crystal  case  method  remark  Ru 3d5/2 BE shift from the substrate signal [eV]  Ru 3d5/2 CLS in the initial-state approximation, relative to the substrate peak [eV]  final-state contribution to the Ru 3d5/2 core-level shift relative to the substrate peak [eV]
bare RuAl (110) substrate  surface Ru atom (bonded to 6 Al and 4 Ru, and to Cl of the adsorbate; level with the adsorbate-free surface's top heavy atom; one of 4 alike) beside intact adsorbed TiCl4, coverage 1.00 per nm²  r²SCAN ΔSCF on r²SCAN+rVV10 geometries  its lab check passed, but had no case like this; partly dissociated, with a bond stretched by over 18%; at best metastable, as a reacted form is lower  -0.07  0.07  -0.14